Simulation summary

| compound | symmetry | system | theory | remark | result |
|---|---|---|---|---|---|
| GaAl4P4As | R3m | neutral Ga-on-As antisite, 70-atom cell | DFT-PBEsol | - | mean radial displacement of the defect's first coordination shell (positive outward) 0.015 angstrom; maximum atomic displacement in the host lattice 0.136 angstrom |
| CaYCu2Ge2 | P-3m1 | neutral vacant Cu site (VCu), 24 atoms per supercell | DFT-r2SCAN | - | mean radial displacement of the defect's first coordination shell (positive outward) 0.059 angstrom; maximum atomic displacement in the host lattice 0.060 angstrom |
| MgCuPI | Pmm2 | neutral Cu-on-P antisite defect (CuP), 32 atoms per supercell | DFT-PBEsol | - | mean radial displacement of the defect's first coordination shell (positive outward) -0.006 angstrom; maximum atomic displacement in the host lattice 1.392 angstrom |
| Ba3Zn2Sn2 | C2/m | neutral vacant Sn site (VSn), 28 atoms per supercell | DFT-r2SCAN | - | mean radial displacement of the defect's first coordination shell (positive outward) 0.029 angstrom; maximum atomic displacement in the host lattice 0.154 angstrom |
| Ni7Cu2 | P-62m | neutral vacant Ni site (VNi) (13-fold site), 27 atoms per supercell | DFT-r2SCAN | - | mean radial displacement of the defect's first coordination shell (positive outward) -0.009 angstrom; maximum atomic displacement in the host lattice 0.072 angstrom |
| ordered InP0.5As0.5 | P3m1 | neutral vacant P site (VP), 36 atoms per supercell | DFT-r2SCAN | - | mean radial displacement of the defect's first coordination shell (positive outward) -0.221 angstrom; maximum atomic displacement in the host lattice 0.687 angstrom |
| Ga2AlBAs4 | R3m | neutral vacant Al site (VAl), 72 atoms per supercell | DFT-r2SCAN | - | mean radial displacement of the defect's first coordination shell (positive outward) -0.273 angstrom; maximum atomic displacement in the host lattice 0.283 angstrom |
| PtPd6Au | P4/mmm | neutral Pd vacancy (next to 4 Au and 8 Pd), 32-atom cell | DFT-r2SCAN | - | mean radial displacement of the defect's first coordination shell (positive outward) -0.042 angstrom; maximum atomic displacement in the host lattice 0.083 angstrom |
| Zr2In9 | P-3 | neutral vacant In site (VIn) (11-fold site), 33 atoms per supercell | DFT-r2SCAN | - | mean radial displacement of the defect's first coordination shell (positive outward) -0.095 angstrom; maximum atomic displacement in the host lattice 0.248 angstrom |
| Ba2ZrFeO6 | I4/mmm | neutral vacant O site (VO), 30 atoms per supercell | DFT-r2SCAN | - | mean radial displacement of the defect's first coordination shell (positive outward) 0.132 angstrom; maximum atomic displacement in the host lattice 0.292 angstrom |
| Y6As2PS3 | P-1 | neutral Y vacancy (next to 3 As and 3 S), 36-atom cell | DFT-r2SCAN | - | mean radial displacement of the defect's first coordination shell (positive outward) 0.030 angstrom; maximum atomic displacement in the host lattice 0.086 angstrom |
| Ta3Mo5 | P4/mmm | neutral Ta-on-Mo antisite defect (TaMo) (next to 8 Mo), 32 atoms per supercell | DFT-r2SCAN | - | mean radial displacement of the defect's first coordination shell (positive outward) 0.024 angstrom; maximum atomic displacement in the host lattice 0.024 angstrom |
| ordered Ge1.75Si0.25C | P3m1 | neutral Si-on-Ge antisite defect (SiGe) (site 5 of 7), 36 atoms per supercell | DFT-r2SCAN | - | mean radial displacement of the defect's first coordination shell (positive outward) -0.085 angstrom; maximum atomic displacement in the host lattice 0.086 angstrom |
| HgO | C2/c | neutral vacant Hg site (VHg), 36 atoms per supercell | r2SCAN+D3(BJ) | - | mean radial displacement of the defect's first coordination shell (positive outward) 0.826 angstrom; maximum atomic displacement in the host lattice 0.851 angstrom |
| Y3Pt12Ga | P4/mmm | neutral vacant Pt site (VPt) (site 3 of 5), 32 atoms per supercell | DFT-r2SCAN | - | mean radial displacement of the defect's first coordination shell (positive outward) 0.000 angstrom; maximum atomic displacement in the host lattice 0.041 angstrom |
| TaTi2SnS8 | C2/m | neutral vacant S site (VS) (site 3 of 4), 24 atoms per supercell | r2SCAN+D3(BJ) | - | mean radial displacement of the defect's first coordination shell (positive outward) -0.135 angstrom; maximum atomic displacement in the host lattice 1.279 angstrom |
| In2Ga2S3Se | R3m | neutral S-on-In antisite defect (SIn) (site 2 of 2), 32 atoms per supercell | r2SCAN+D3(BJ) | - | mean radial displacement of the defect's first coordination shell (positive outward) 0.185 angstrom; maximum atomic displacement in the host lattice 0.861 angstrom |
| Mg5Sc3 | I4/mmm | neutral vacant Mg site (VMg) (next to 8 Mg), 32 atoms per supercell | DFT-r2SCAN | - | mean radial displacement of the defect's first coordination shell (positive outward) -0.176 angstrom; maximum atomic displacement in the host lattice 0.194 angstrom |
| BaPdGa | P6_3/mmc | neutral vacant Ba site (VBa), 24 atoms per supercell | DFT-r2SCAN | - | mean radial displacement of the defect's first coordination shell (positive outward) 0.007 angstrom; maximum atomic displacement in the host lattice 0.108 angstrom |
| MgSnC2O6 | R-3 | neutral vacant Sn site (VSn), 40 atoms per supercell | DFT-HSE06 | - | mean radial displacement of the defect's first coordination shell (positive outward) 0.102 angstrom; maximum atomic displacement in the host lattice 0.481 angstrom |
| AgSnBi | R-3m | neutral vacant Sn site (VSn), 24 atoms per supercell | DFT-r2SCAN | - | mean radial displacement of the defect's first coordination shell (positive outward) -0.167 angstrom; maximum atomic displacement in the host lattice 0.312 angstrom |
| Sc3Ir2Sn | P4/mmm | neutral Sn-on-Ir antisite defect (SnIr), 24 atoms per supercell | DFT-r2SCAN | - | mean radial displacement of the defect's first coordination shell (positive outward) 0.064 angstrom; maximum atomic displacement in the host lattice 0.129 angstrom |
| YCu2As2 | P-3m1 | neutral vacant Y site (VY), 30 atoms per supercell | DFT-r2SCAN | - | mean radial displacement of the defect's first coordination shell (positive outward) 0.005 angstrom; maximum atomic displacement in the host lattice 0.030 angstrom |
| ZnVAlO4 | Imma | neutral vacant O site (Va_O) (next to 2 Al, 1 V and 1 Zn), 28 atoms per supercell | DFT-r2SCAN | - | mean radial displacement of the defect's first coordination shell (positive outward) -0.098 angstrom; maximum atomic displacement in the host lattice 0.421 angstrom |
| Cu3Al | P6_3/mmc | neutral vacant Cu site (VCu), 24 atoms per supercell | DFT-r2SCAN | - | mean radial displacement of the defect's first coordination shell (positive outward) -0.020 angstrom; maximum atomic displacement in the host lattice 0.077 angstrom |
| Co2Pt3Ni4 | C2/m | neutral Co-on-Pt antisite defect (CoPt) (next to 4 Co, 6 Ni and 2 Pt), 36 atoms per supercell | DFT-PBEsol | - | mean radial displacement of the defect's first coordination shell (positive outward) -0.052 angstrom; maximum atomic displacement in the host lattice 0.064 angstrom |
| GaAl7As4Sb4 | R3m | neutral Ga-on-Sb antisite defect (GaSb) (site 1 of 4), 48 atoms per supercell | DFT-PBEsol | - | mean radial displacement of the defect's first coordination shell (positive outward) -0.140 angstrom; maximum atomic displacement in the host lattice 0.196 angstrom |
| YZr4O9 | P1 | neutral O vacancy (site 9 of 9), 28-atom cell | DFT-r2SCAN | - | mean radial displacement of the defect's first coordination shell (positive outward) -0.146 angstrom; maximum atomic displacement in the host lattice 0.411 angstrom |
| Nb5W2 | I4/mmm | neutral vacant W site (VW), 35 atoms per supercell | DFT-r2SCAN | doubtful: the result may have an error that comes from the set-up or the analysis | mean radial displacement of the defect's first coordination shell (positive outward) -0.021 angstrom |
| Al4PAsSb2 | P3m1 | neutral P vacancy, 32-atom cell | DFT-r2SCAN | - | mean radial displacement of the defect's first coordination shell (positive outward) -0.077 angstrom; maximum atomic displacement in the host lattice 0.453 angstrom |
| SrCa2WN4 | Pmn2_1 | neutral vacant Sr site (VSr), 32 atoms per supercell | DFT-r2SCAN | - | mean radial displacement of the defect's first coordination shell (positive outward) 0.117 angstrom; maximum atomic displacement in the host lattice 0.266 angstrom |
| Mo3VSe4Te4 | P1 | neutral vacant Te site (Va_Te) (site 3 of 4), 24 atoms per supercell | r2SCAN+rVV10 | - | mean radial displacement of the defect's first coordination shell (positive outward) -0.073 angstrom; maximum atomic displacement in the host lattice 0.108 angstrom |